Computed values

| Crystal | Symmetry | Case | Theory | Remark | Result |
|---|---|---|---|---|---|
| magnesium oxide | Fm-3m, no. 225 | mercury dopant on a magnesium site, total magnetic moment 1 μB for q = +1 and 0 μB for q = 0 | r2SCAN | from an extrapolated curve; such values missed their lab check | lattice relaxation energy in charge state +1, starting from the relaxed structure of charge state 0 0.82 eV; Huang–Rhys factor S for relaxation in charge state +1 from the geometry of charge state 0 12 |
| tetragonal rutile tin dioxide | - | bismuth dopant on a tin site, total magnetic moment 0 μB for q = +1 and 1 μB for q = 0 | HISS | from an extrapolated curve; such values missed their lab check | lattice relaxation energy in charge state 0, starting from the relaxed structure of charge state +1 1.11 eV; Huang–Rhys factor S for relaxation in charge state 0 from the geometry of charge state +1 18 |
| hexagonal germanium dioxide | - | yttrium dopant on a germanium site, total magnetic moment 1 μB for q = 0 and 0 μB for q = -1 | HISS | the same atoms are lower as another defect; such values missed their lab check | lattice relaxation energy in charge state 0, starting from the relaxed structure of charge state -1 1.51 eV; lattice relaxation energy in charge state -1, starting from the relaxed structure of charge state 0 2.15 eV |
| wurtzite gallium nitride | - | fluorine interstitial neighboring a phosphorus dopant on a nitrogen site, total magnetic moment 0 μB for q = +3 and 1 μB for q = +2, metastable configuration at q = +2 | DD-r2SCAN | it has rearranged away from the named sites; one charge is never the lowest (negative U); from an extrapolated curve; such values missed their lab check | lattice relaxation energy in charge state +2, starting from the relaxed structure of charge state +3 1.00 eV; Huang–Rhys factor S for relaxation in charge state +2 from the geometry of charge state +3 36 |
| α-Al2O3 | R-3c | Mo on Al's site, net spin 0 μB at charge +3 and 1 μB at charge +2 | r2SCAN | such values missed their lab check | lattice relaxation energy in charge state +3, starting from the relaxed structure of charge state +2 1.06 eV; Huang–Rhys factor S for relaxation in charge state +3 from the geometry of charge state +2 14; energy of the effective phonon mode at charge +3, 1D configuration coordinate for the +3/+2 transition 67 meV; lattice relaxation energy in charge state +2, starting from the relaxed structure of charge state +3 1.10 eV; Huang–Rhys factor S for relaxation in charge state +2 from the geometry of charge state +3 14; energy of the effective phonon mode at charge +2, 1D configuration coordinate for the +3/+2 transition 68 meV |
| InGaZnO4 | P2/m | Hf on In's site next to W on In's site, with its cations ordered, on the In site with 6 O neighbours at a mean 2.19 Å and the In site with 6 O neighbours at a mean 2.19 Å, net spin 1 μB at charge +3 and 2 μB at charge +2, in a metastable form at charge +3 | DD-r2SCAN | the pair isn't bound at some charges; such values missed their lab check | lattice relaxation energy in charge state +3, starting from the relaxed structure of charge state +2 0.97 eV; Huang–Rhys factor S for relaxation in charge state +3 from the geometry of charge state +2 23; energy of the effective phonon mode at charge +3, 1D configuration coordinate for the +3/+2 transition 37 meV; lattice relaxation energy in charge state +2, starting from the relaxed structure of charge state +3 1.01 eV; Huang–Rhys factor S for relaxation in charge state +2 from the geometry of charge state +3 25; energy of the effective phonon mode at charge +2, 1D configuration coordinate for the +3/+2 transition 35 meV |
| alpha-quartz SiO2 | P3221 | B on Si's site next to interstitial Cu, net spin 1 μB at charge +1 and 0 μB at charge 0 | HSE06 | such values missed their lab check | lattice relaxation energy in charge state +1, starting from the relaxed structure of charge state 0 1.23 eV; Huang–Rhys factor S for relaxation in charge state +1 from the geometry of charge state 0 52; energy of the effective phonon mode at charge +1, 1D configuration coordinate for the +1/0 transition 18 meV; lattice relaxation energy in charge state 0, starting from the relaxed structure of charge state +1 1.29 eV; Huang–Rhys factor S for relaxation in charge state 0 from the geometry of charge state +1 59; energy of the effective phonon mode at charge 0, 1D configuration coordinate for the +1/0 transition 17 meV |
| cubic Y2O3 | Ia-3 | N on O's site, net spin 2 μB at charge +3 and 1 μB at charge +2 | r2SCAN | it has rearranged away from the named sites; one charge is never the lowest (negative U); from an extrapolated curve; such values missed their lab check | lattice relaxation energy in charge state +3, starting from the relaxed structure of charge state +2 1.05 eV; Huang–Rhys factor S for relaxation in charge state +3 from the geometry of charge state +2 25 |
| β-Ga2O3 | C2/m | vanadium (V, which isn't a vacancy) on Ga's site, on the Ga site with 6 O neighbours at a mean 2.00 Å, net spin 0 μB at charge +2 and 1 μB at charge +1, in a metastable form at charge +2 | DD-r2SCAN | such values missed their lab check | lattice relaxation energy in charge state +2, starting from the relaxed structure of charge state +1 1.17 eV; Huang–Rhys factor S for relaxation in charge state +2 from the geometry of charge state +1 31; energy of the effective phonon mode at charge +2, 1D configuration coordinate for the +2/+1 transition 32 meV; lattice relaxation energy in charge state +1, starting from the relaxed structure of charge state +2 1.36 eV; Huang–Rhys factor S for relaxation in charge state +1 from the geometry of charge state +2 37; energy of the effective phonon mode at charge +1, 1D configuration coordinate for the +2/+1 transition 31 meV |
| 4H-SiC | P63mc | Be on Si's site next to Mg on Si's site, on the hexagonal site of Si and the hexagonal site of Si, net spin 2 μB at charge 0 and 1 μB at charge -1, in a metastable form at charge -1 | HSE06 | the spin is unsure; such values missed their lab check | lattice relaxation energy in charge state 0, starting from the relaxed structure of charge state -1 0.32 eV; Huang–Rhys factor S for relaxation in charge state 0 from the geometry of charge state -1 4.7; energy of the effective phonon mode at charge 0, 1D configuration coordinate for the 0/-1 transition 58 meV; lattice relaxation energy in charge state -1, starting from the relaxed structure of charge state 0 0.31 eV; Huang–Rhys factor S for relaxation in charge state -1 from the geometry of charge state 0 4.2; energy of the effective phonon mode at charge -1, 1D configuration coordinate for the 0/-1 transition 63 meV |
| w-aluminum nitride | - | hydrogen interstitial neighboring a calcium dopant on an aluminum site, total magnetic moment 1 μB for q = -1 and 0 μB for q = -2 | HISS | one charge is never the lowest (negative U); the pair isn't bound at some charges; such values missed their lab check | lattice relaxation energy in charge state -1, starting from the relaxed structure of charge state -2 1.29 eV; Huang–Rhys factor S for relaxation in charge state -1 from the geometry of charge state -2 20; energy of the effective phonon mode at charge -1, 1D configuration coordinate for the -1/-2 transition 59 meV; lattice relaxation energy in charge state -2, starting from the relaxed structure of charge state -1 1.54 eV; Huang–Rhys factor S for relaxation in charge state -2 from the geometry of charge state -1 21; energy of the effective phonon mode at charge -2, 1D configuration coordinate for the -1/-2 transition 68 meV |
| β-silicon nitride | - | hydrogen interstitial neighboring silicon on the nitrogen site, nitrogen site having 3 silicon neighbours, mean distance 1.74 Å, excess of spin-up over spin-down worth 0 μB at charge 0 and 1 μB at charge -1 | r2SCAN | one charge is never the lowest (negative U); from an extrapolated curve; such values missed their lab check | lattice relaxation energy in charge state -1, starting from the relaxed structure of charge state 0 1.08 eV |
| bixbyite indium oxide | Ia-3, no. 206 | rhenium dopant on an indium site, on In bonded to 6 O at 2.18 Å on average, magnetization 2 μB per cell at charge +2 and 3 μB per cell at charge +1, not the lowest-energy form at charge +2 | DD-r2SCAN | such values missed their lab check | lattice relaxation energy in charge state +2, starting from the relaxed structure of charge state +1 0.96 eV; Huang–Rhys factor S for relaxation in charge state +2 from the geometry of charge state +1 18; energy of the effective phonon mode at charge +2, 1D configuration coordinate for the +2/+1 transition 49 meV; lattice relaxation energy in charge state +1, starting from the relaxed structure of charge state +2 1.00 eV; Huang–Rhys factor S for relaxation in charge state +1 from the geometry of charge state +2 20; energy of the effective phonon mode at charge +1, 1D configuration coordinate for the +2/+1 transition 47 meV |
| monoclinic zirconia | - | magnesium dopant on a zirconium site, total magnetic moment 0 μB for q = 0 and 1 μB for q = -1 | HISS | a lower electronic state was found; one charge is never the lowest (negative U); such values missed their lab check | lattice relaxation energy in charge state 0, starting from the relaxed structure of charge state -1 3.66 eV |
| monoclinic HfO2 | P21/c | Si on Hf's site next to W on Hf's site, net spin 1 μB at charge -1 and 2 μB at charge -2, in a metastable form at charge -2 | DD-r2SCAN | may be a broken-symmetry spin state; such values missed their lab check | lattice relaxation energy in charge state -1, starting from the relaxed structure of charge state -2 1.26 eV; Huang–Rhys factor S for relaxation in charge state -1 from the geometry of charge state -2 23; energy of the effective phonon mode at charge -1, 1D configuration coordinate for the -1/-2 transition 49 meV; lattice relaxation energy in charge state -2, starting from the relaxed structure of charge state -1 1.06 eV; Huang–Rhys factor S for relaxation in charge state -2 from the geometry of charge state -1 21; energy of the effective phonon mode at charge -2, 1D configuration coordinate for the -1/-2 transition 44 meV |
| tetragonal strontium titanate | - | chromium dopant on a titanium site, total magnetic moment 2 μB for q = 0 and 3 μB for q = -1 | DD-r2SCAN | depends on the cell's size; may include a distortion of the host itself; such values missed their lab check | lattice relaxation energy in charge state 0, starting from the relaxed structure of charge state -1 1.05 eV; Huang–Rhys factor S for relaxation in charge state 0 from the geometry of charge state -1 23; energy of the effective phonon mode at charge 0, 1D configuration coordinate for the 0/-1 transition 37 meV; lattice relaxation energy in charge state -1, starting from the relaxed structure of charge state 0 1.20 eV; Huang–Rhys factor S for relaxation in charge state -1 from the geometry of charge state 0 26; energy of the effective phonon mode at charge -1, 1D configuration coordinate for the 0/-1 transition 39 meV |